According to LAK, a two-dimensional structure of PtZnO2 (No. 129) (3 layers) has a CBM depth below vacuum of 4.73 eV.
At the PBEsol level, a Cd4ZnS3Se2(100) slab (No. 44) (6.2 Å film) shows a CBM depth below vacuum of 4.10 eV.
According to PBEsol, a sheet of Pb2SSe (remark: doubtful) has a CBM depth below vacuum of 3.11 eV.
According to HSE06@PBE, a sheet of skippenite (Bi2Se2Te) (R-3m) (1 layer) has a CBM depth below vacuum of 4.49 eV.
At the RPBE level, a MgCd2Te3(11-20) slab (No. 156) (7.0 Å film) shows a CBM depth below vacuum of 3.48 eV.
At the SCAN level, a sheet of 2H-WTe2 (P63/mmc) (1 layer) shows a CBM depth below vacuum of 3.59 eV.
At the r²SCAN level, a two-dimensional structure of InSb2Se4Br shows a CBM depth below vacuum of 4.31 eV.
According to HSE06, a sheet of GeSe has a CBM depth below vacuum of 3.15 eV.
At the SCAN level, a CdZnNBr(11-20) slab (No. 160) (6.9 Å film) shows a CBM depth below vacuum of 4.69 eV.
According to PBEsol, a La2Si3N4O3(100) slab (No. 113) (3.9 Å film) has a CBM depth below vacuum of 1.89 eV.
According to PBE+D3(BJ), a sheet of Sn3S2Se4 (C2/m) (1 layer) has a CBM depth below vacuum of 5.16 eV.
According to rSCAN, the (110) surface of LiH (Fm-3m) (4.2 Å film) has a CBM depth below vacuum of 1.24 eV.
Measurements on MoO3 (Pnma) find an electron affinity of 6.4 eV. According to LDA, a sheet of alpha-MoO3 (Pnma) (2 layers) has a CBM depth below vacuum of 6.97 eV.
Experimentally, CuInSe2 (I-42d) has an electron affinity of 4.6 eV. At the HSEsol level, a chalcopyrite copper indium diselenide(110) slab (No. 122) (4.1 Å film) shows a CBM depth below vacuum of 3.96 eV.
According to HSE06, a two-dimensional structure of Bi2Te2S has a CBM depth below vacuum of 4.45 eV.
According to PBE, the (0001) surface of HfC (P63/mmc) (7.0 Å film) has a CBM depth below vacuum of 3.21 eV.